With r²SCAN, we obtain for K₄Zn₃H₂F₈ (I4/mmm, no. 139) a total magnetic moment per atom of 0.00 Bohr magnetons per atom.
Calculations on Fe₉Si₁₂B₃O₄₀NH₈ (Cm, no. 8) with r2SCAN+U+rVV10 (remark: the magnetic order is undecided) yield a total magnetic moment per atom of 0.49 Bohr magnetons per atom.
Calculations on CoTaTe₂ (P2₁/c, no. 14) with r2SCAN+rVV10 yield a ρ of 9.00 g/cm^3, a formation energy ΔEcp relative to the most competing phases of 83 meV per atom, an atomisation energy per atom of 4.89 eV atom⁻¹ and a density of states at the Fermi energy of 0.21 per eV per atom.
With r2SCAN+rVV10, we obtain for Sc₅PbB₈Bi (P3m1, no. 156) an elastic shear modulus of 71 GPa and an elastic modulus (E) of 174 GPa.
With r²SCAN, we obtain for BaAu2O4 (Cmmm) a ρ of 8.04 g/cm^3, a formation energy ΔEcp relative to the most competing phases of 91 meV per atom and an atomisation energy per atom of 4.02 eV atom⁻¹.
Calculations on the (012) surface of Ca2MnSnO6 (P21/c) with r2SCAN+U yield a specific surface energy of 1.61 J/m².
Calculations on CsRbAgTeBr (Cmc21) with r2SCAN+rVV10 yield a total magnetic moment per atom of 0.00 Bohr magnetons per atom.
Calculations on CuNiO₂ (C2/m, no. 12) with r2SCAN+U+rVV10 yield an atomic volume of 9.5 Å³ per atom.
With r2SCAN+D4, we obtain for UO₂(SeO₄) (P-1, no. 2) a calculated E_gap of 2.46 eV.
With r2SCANh, we obtain for Ca₁₂SiC₂₃ (Pm, no. 6) a ΔHf of -0.07 eV atom⁻¹.
With r²SCAN, we obtain for LiMgB₃C₃ (R-3c, no. 167) a ρ of 2.35 g/cm^3, a formation energy ΔEcp relative to the most competing phases of 35 meV per atom and an atomisation energy per atom of 5.86 eV atom⁻¹.
Calculations on MnReO5 (I-4) with r²SCAN yield a maximum atomic magnetic moment μ_max of 3.12 μB, a Js of 0.00 T and an energetic preference for ferromagnetism over the lowest-lying alternative ordering of -100 meV per magnetic atom.
Calculations on TlBiO₃ (Pcca, no. 54) with HSE06 yield a calculated smallest direct gap of 1.75 eV.
With r²SCAN, we obtain for Ba5Ta6O18 (Pmmm) a ρ of 8.51 g/cm^3, a formation energy ΔEcp relative to the most competing phases of 28 meV per atom, an atomisation energy per atom of 6.95 eV atom⁻¹ and a density of states at the Fermi energy of 0.21 per eV per atom.
Calculations on Tl₄Sr₈PdNb₁₀MoO₄₀ (P4/m, no. 83) with r2SCANh yield a calculated electronic band gap Eg with SOC included of 1.84 eV, a ρ of 5.91 g/cm^3 and a formation energy ΔEcp relative to the most competing phases of 31 meV per atom.
With r²SCAN, we obtain for Al₁₂Hf₃₅N₂₅ (C2/m, no. 12) an elastic shear modulus of 133 GPa and an elastic modulus (E) of 327 GPa.
Calculations on TlTaF₈(010) (Cmmm, no. 65) with r2SCAN+rVV10 (remark: about 0.5 eV less on a face of like energy) yield a semilocal ionisation potential IP = E_vac − EV of 10.86 eV and an EA (semi-local DFT) of 6.61 eV.
Calculations on Cs₂NaInBi₂ (Ibam, no. 72) with r2SCAN+rVV10 yield an atomic volume of 40.5 Å³ per atom.
Measurements on BiTaO4 (phase not stated) find a density of 9.149 g/cm³ (from XRD lattice parameters). Calculations on BiTaO₄ (C2/c, no. 15) with r²SCAN yield a ρ of 9.53 g/cm^3, a formation energy ΔEcp relative to the most competing phases of 40 meV per atom and an atomisation energy per atom of 5.99 eV atom⁻¹.
Calculations on HfNbSi (I4/mmm, no. 139) with r²SCAN yield an incompressibility of 161 GPa.
With r²SCAN, we obtain for Co₄Pt₂₀SiP₃ (P4/mmm, no. 123) an atomic volume of 14.9 Å³ per atom.
With r²SCAN, we obtain for HgW₂S₄ (P-3m1, no. 164) an elastic shear modulus of 25 GPa and an elastic modulus (E) of 62 GPa.
With PBE0, we obtain for Al₄P₂I₃Br₃ (I-4, no. 82) a total magnetic moment per atom of 0.00 Bohr magnetons per atom.
With HSEsol, we obtain for half-Heusler MgNiSb (F-43m) a ΔHf of -0.51 eV atom⁻¹.